Computed values

BEEF-vdW run on MgTaZn2 intermetallic (space group #225) (remark: without LO-TO splitting) finished: highest zone-center phonon frequency = 250 cm-1
HSE06 run on KBiF4 (space group I41/amd) (remark: without LO-TO splitting) finished: highest zone-center phonon frequency = 413 cm-1
r²SCAN run on Ag2InGaF6 (silver indium gallium fluoride) (space group #12), in the Ag2AuGaF6 lattice (remark: without LO-TO splitting) finished: highest zone-center phonon frequency = 535 cm-1
r²SCAN run on Mg4Rh4PbSi3 (magnesium rhodium lead silicide) (space group #107) (remark: without LO-TO splitting) finished: highest zone-center phonon frequency = 363 cm-1
PBEsol run on BaSbBi (space group #65), under 4.5 GPa (remark: without LO-TO splitting) finished: highest zone-center phonon frequency = 142 cm-1
PET-OMAD-S+D3(BJ) (machine-learned potential) run on wurtzite MgTe, ε_biax = +1.5% in the (0001) plane (remark: without LO-TO splitting) finished: highest zone-center phonon frequency = 261 cm-1
PBEsol run on VGe2 (vanadium germanide) (space group #139), under +5.4% shear between [001] and [110] (remark: without LO-TO splitting) finished: highest zone-center phonon frequency = 262 cm-1
PBEsol run on Cd3Pt4Zn (space group I4/mmm) (remark: without LO-TO splitting) finished: highest zone-center phonon frequency = 194 cm-1
PET-OMAD-S (machine-learned potential) run on YScSb2 (yttrium scandium antimonide) (space group #166) (remark: without LO-TO splitting) finished: highest zone-center phonon frequency = 222 cm-1
PBEsol run on HfSn3Zr4N2 (hafnium tin zirconium nitride) (space group #69), in the HfTi3Zr4N2 lattice (remark: without LO-TO splitting) finished: highest zone-center phonon frequency = 675 cm-1
r²SCAN run on ScYN2 (scandium yttrium nitride) (space group #47) (remark: without LO-TO splitting) finished: highest zone-center phonon frequency = 623 cm-1
PBEsol run on B2PAs (space group #122), uniaxial strain ∥ [110]: -1.5% (remark: without LO-TO splitting) finished: highest zone-center phonon frequency = 800 cm-1
HSE06 run on Ga2CaP2O7 (space group #155) (remark: without LO-TO splitting) finished: highest zone-center phonon frequency = 1019 cm-1
r²SCAN run on Ba2TaO4 (barium tantalum oxide) (space group #139), under 2 GPa (remark: without LO-TO splitting) finished: highest zone-center phonon frequency = 561 cm-1
LDA run on gray As (space group #166), uniaxial strain ∥ [11-20]: -2% (remark: without LO-TO splitting) finished: highest zone-center phonon frequency = 234 cm-1; vs measured: unstrained As (A7, R-3m): highest zone-centre phonon 257 cm⁻¹ (A1g mode, approximate, Raman spectroscopy)
r²SCAN run on Hf2Ge (hafnium germanide) (space group #140), under +4.5% shear between [001] and [110] (remark: without LO-TO splitting) finished: highest zone-center phonon frequency = 253 cm-1